Task: estimate the PBEsol result for gadolinium-doped HfO₂ in the polar Pca2_1 phase, Gd on 12.5% of cation sites with compensating V_O on 3.12% of O sites ((001) film at +2% biaxial strain, one quasi-random Hf28Gd4O62 cell, single domain, axis 1 the long one and 3 along the polarization as counted from fluorite) (remark: not checked against measurements).
Answer: stiffness coefficient C11 154 GPa, stiffness coefficient C22 296 GPa, stiffness coefficient C33 313 GPa, stiffness coefficient C23 85 GPa, stiffness coefficient C13 45 GPa and stiffness coefficient C12 27 GPa